Within HSE06-D3(BJ)//r2SCAN+rVV10, the reaction O-H* + Ge(OMe)4 → O-Ge(OMe)3* + MeOH (first ligand exchange) on (101) surface of α-cristobalite SiO2 with 4.9 Q³ silanols per nm² (slab area 1.63 nm² per cell) is found to have a post-reaction slab LUMO (vs. vacuum, any volatile product removed) of -0.94 eV.